DFT results

According to ωB97X-D3(BJ), the gas-phase conversion of TiBr$_3$I to TiBr$_2$I$_2$ via protonolysis by HI with release of HBr has a reaction entropy at 298 K and 1 bar of 1.4 J/(mol K) and a zero-point contribution to the reaction enthalpy of 1.3 kJ/mol.
At the r²SCAN on r²SCAN+rVV10 geometries level, a Cl atom (bonded to Mo; 2.4 Å above the adsorbate-free surface's top heavy atom) of intact adsorbed MoOCl4 on bare monoclinic HfO2(-111) (coverage 0.76 per nm²) shows a Bader charge of Cl (ground state) of -0.45 e, a Bader charge of Cl (with the core hole, counting its charge) of 0.11 e and an adsorbate's gain of Bader electrons with the core hole (which overstates the charge transfer) of 0.23.
At the r²SCAN level, interstitial P at the Σ7 (321)[-111] symmetric tilt grain boundary in bcc W (60-site bicrystal, 5.5 Å wide at its narrowest, GBs every 13 Å, one P atom per 0.38 nm² of GB, strained along the GB normal at 0 K with lateral lattice constants fixed, ε = 0 at the pristine bicrystal length, positive = tensile) (remark: not fully relaxed) shows a normal stress (at 18% strain) of 20.2 GPa and a normal stress (at 21% strain) of 16.2 GPa.
At the RPBE//rev-vdW-DF2 level, the reaction Cu(hfac)2(g) + [Al(N(CH3)2)3]2(g) + 13/2 H2(g) → CuAl(s) + Al(N(CH3)2)2(hfac)(g) + 4 CH3NCH2(g) + CH3CCH(g) + C2H4(g) + 2 H2O(g) + 6 HF(g) (hfac: hexafluoroacetylacetonate) (remark: this method missed its lab check, putting depositions too far uphill) shows an electronic reaction energy of -1.40 eV, a reaction free energy with each gas at 1 bar (200 °C) of -7.12 eV, a reaction free energy with each gas at 1 bar (300 °C) of -8.38 eV and a reaction free energy with each gas at 1 bar (400 °C) of -9.62 eV.
According to rev-vdW-DF2//r²SCAN+rVV10, the etch step (*Si)(*SiH)2SiBr + Br2(g) → (*Si)(*SiH)SiBr2 + *SiHBr (Br2 breaking the Si-Si chain bond) on Si(110), with one H on each top Si atom (1.25 nm² cell) (remark: not checked against measurements) has an adsorption energy before reaction (negative if bound) of -0.38 eV and a reaction energy (from the separated reactants to the product, at the best site found) of -0.59 eV.
At the finite-field PBEsol level, those unreacted O-H bonds that were held in place (3 per cell) around the step O-Hf(C5H5)(OH)2* + H2O → O-Hf(OH)3* + CpH (earlier: HfCp(NMe2)3 binds at O-H and loses NMe2 as HNMe2, then H2O replaces the grafted group's NMe2 with OH, releasing HNMe2 (twice)) on low-cristobalite SiO$_2$(101) (single-silanol coverage: 4.9 nm⁻²) (1.6 nm² surface cell) (remark: not checked against measurements; each bond is taken as a local mode) shows a summed infrared intensity of their stretches (before the step, field normal to the surface) of 16 km/mol.
At the RPBE//r²SCAN+rVV10 level, the ligand transfer F* + Si(CH3)3(NMe2) → NMe2* + SiF(CH3)3, which hands NMe2 to the added Zr atom (originally bonded to 6 F) on β-ZrF$_4$(100) carrying one extra ZrF$_4$ formula unit (1.54 nm² supercell) (remark: not checked against measurements) shows an adsorption energy before reaction (negative if bound) of -0.16 eV, a reaction energy (from the separated reactants to the separated products) of 0.02 eV, a reaction energy (from the separated reactants to the adsorbed products, before desorption) of -0.08 eV, a desorption energy of the gaseous product of 0.10 eV and a reaction energy (from the separated reactants to the separated products, in the surface's lowest form found) of -0.14 eV.
According to PBEsol (partly with r²SCAN force constants) + T-matrix and Boltzmann transport, Al in an interstitial position ($\mathrm{Al_{i}}$) in BN [#216] (defect charge +1, concentration 1e20 cm⁻³, carrier-phonon scattering not included) (remark: the same calculation in r2SCAN missed its lab check on dopants that give free carriers; the defect's scattering is probably a little low; from a small supercell, whose images affect the defect strongly) has a mean phonon-defect scattering rate (3 THz) of 6.4 ns⁻¹, a mean phonon-defect scattering rate (4 THz) of 44 ns⁻¹, a mean phonon-defect scattering rate (6 THz) of 390 ns⁻¹, a mean phonon-defect scattering rate (8 THz) of 260 ns⁻¹, a mean phonon-defect scattering rate (12 THz) of 310 ns⁻¹ and a mean phonon-defect scattering rate (16 THz) of 230 ns⁻¹.